DFT results

According to DFT-HSE06, CdSn2I6 (C2/m) (-1% uniaxial strain along [100]) has a calculated min. direct gap of 2.544 eV.